First-principles data

When substitutional defect Ge_Mo in an unsupported 2H-MoS2 sheet one monolayer thick is calculated with r2SCAN+rVV10 (remark: such values missed their lab check), the E(-1/-2) - E_VBM is 1.82 eV, the E_CBM - E(-1/-2) is -0.05 eV and the (-1/-2) charge transition level relative to the vacuum level is -4.34 eV. When interstitial B in C54 TiSi2 (Fddd) (in the lowest form on its migration path) is calculated with DFT (r2SCAN) (remark: not checked against measurements), the Ω_rel is 4.4 Å3. When the gas-phase reaction Rh(cod)Cp → Rh(cod) + Cp (cod: 1,5-cyclooctadiene) is calculated with RPBE//PBE0-D3(BJ) (remark: not checked against measurements), the molar reaction enthalpy at 298 K is 310.4 kJ mol⁻¹. When a Cl atom (in Cl3OW; bonded to W, and to Ni of the surface; one of 2 alike) of reacted WOCl4 (split into Cl3OW (on Ni and Si) and Cl (on Si)) on bare NiSi(010), in the setting Pnma, whose b is the shortest axis (coverage 0.89 per nm²) is calculated with PBEsol ΔSCF on r2SCAN+rVV10 geometries (remark: not checked against measurements; the thin slab distorts; the surface is metastable, as it has a lower form; other products may be lower), the Cl 2p3/2 CLS vs. W-bonded Cl in gas-phase WOCl4 (WF of the adsorbate-free surface added) is -2.78 eV. When an isolated neutral Nb–Pd atom pair (ΔE = E_pair − ΣE_atom, lowest electronic state identified) is calculated with scalar-relativistic LDA (remark: not checked against measurements), the two-body interaction energy at 2.2 Å separation is -3.913 eV. When Cu adatom on a free-standing InSe monolayer containing a single top-layer Se vacancy (at the site with the largest binding energy) is calculated with r2SCAN+rVV10, the height above the mid-plane of the sheet is -0.02 Å, the q_Bader(Cu) is -0.14 e, the Hirshfeld moment on Cu is 0.09 μ_B, the net magnetic moment (spin) is 1 μ_B, the shortest Cu-Se distance is 2.53 Å and the shortest Cu-In distance is 2.54 Å. When gaseous AlCl(NHMe)⁻ (singlet, anion of: chloro(methylamido)aluminium) is calculated with ωB97X-D3(BJ), the Hirshfeld charge of the aluminum atom is -0.16 e, the Hirshfeld charge of the chlorine atom is -0.45 e and the Hirshfeld charge on the methylamido ligand is -0.39 e. We ran DFT (r2SCAN) on an O atom (bonded to 3 In and 1 Zn; 3.03 Å from the defect) at an O vacancy holding one H (charge +1; as H on metal; the missing O was bonded to 2 In and 1 Zn; nearest metals In at 2.1 Å, In at 2.1 Å, Zn at 2.2 Å, In at 3.2 Å and Zn at 3.2 Å) in amorphous multicomponent oxide with In, Ga and Zn cations in a mole ratio of 5:1:3 (remark: such values missed their lab check; a learned potential made the glass) and found that its nuclear quadrupole coupling constant C_Q of ¹⁷O is -1.65 MHz and its asymmetry parameter of the nuclear quadrupole interaction is 0.61. We ran r2SCAN+rVV10 on one Ar atom in amorphous Ta2O5 (at one cell's lowest site, centred 2.59 Å from the nearest atom of the undisturbed glass, closest contact Ar to O 2.76 Å, at rest) (remark: a learned potential made the glass) and found that its maximum guest harmonic frequency in the frozen-host approximation is 190 cm⁻¹, its 2nd highest harmonic vibrational wavenumber of the guest in the rigid glass is 120 cm⁻¹ and its 3rd highest harmonic vibrational wavenumber of the guest in the rigid glass is 100 cm⁻¹. When N on O's site in amorphous In-Ga-Zn oxide (In:Ga:Zn = 3:2:1) (at an O site originally bonded to Ga at 1.98 Å, Ga at 2.11 Å, In at 2.12 Å, In at 2.19 Å) is calculated with DD-PBE0 (remark: a learned potential made the glass; not checked against measurements, and a related check on crystals missed; one site in one model), the reaction energy for filling the oxygen vacancy with ½N2 (charge state 0 → -1, Fermi level at the CBM, negative if favorable) is 0.03 eV and the reaction energy for filling the oxygen vacancy with ½N2 (charge state +2 → -1, Fermi level at the CBM, negative if favorable) is -0.79 eV. When migration of the chlorine interstitial in Ta (No. 229) (at the highest-energy saddle point for 3D diffusion, Cl coordinated by 8 Ta) is calculated with DFT (r2SCAN), the Cl Bader charge is -1.15 e and the Bader atomic volume of chlorine is 15.0 Å3. We ran B3LYP-D4/C-PCM on the third intermediate in the aqueous cleavage of the Si-N bond of SiF3-NH2 (a cluster model of silicon nitride) by H3PO4 (3 further explicit waters, etchant at 1 mol/L, associative path; at this point: adduct) and found that its Si-N bond distance (bond to the leaving group) is 1.931 Å. When the reaction MoCp2H2 → MoH(C5H5)2* + H* (MoCp2H2 = bis(cyclopentadienyl)dihydridomolybdenum) on amorphous TiO2 with 4.1 OH per nm² (1.46 nm² cell, gas at 10 Pa) is calculated with transition-state theory on r2SCAN+rVV10 (remark: this method missed its lab check on sticking probabilities; one patch of a glass that a learned potential made; with estimated vibrations), the log10 of the pre-exponential factor for the reaction from the adsorbed state in s⁻¹ at 250 °C is 13.7 and the log10[k(250 °C)/s⁻¹] for the adsorbed precursor state reacting is -3.8. We ran ωB97M-V//ωB97X-D3(BJ) on the reaction MgCl(SH)(g) → Mg(SH)(g) + Cl(g) (remark: not checked against measurements) and found that its BDE(0 K) is 4.83 eV. We ran RPBE ΔSCF on r2SCAN+rVV10 geometries on a C atom (bonded to 3 H, and to Al and 2 Ru of the surface) of intact adsorbed CH3 on pristine RuAl(110) (adsorption density 1.00 nm⁻²) (remark: not checked against measurements) and found that its C 1s chemical shift from carbon bonded to 4 H in the free CH4 molecule, vacuum-referenced by adding the adsorbate-free surface's work function is -2.12 eV. When beryllium-doped Hf0.5Zr0.5O2, antipolar orthorhombic phase (Pbca), 6.25% of cation sites doped, 3.12% of oxygen sites vacant as compensation (relaxed lattice parameters and positions (zero stress), one Hf15Zr15Be2O62 SQS, no configurational averaging) is calculated with DFT (r2SCAN) (remark: not checked against measurements), the shortest pseudocubic lattice parameter is 5.042 Å, the intermediate pseudocubic lattice parameter is 5.097 Å and the long-axis lattice parameter of the pseudocubic cell is 5.217 Å.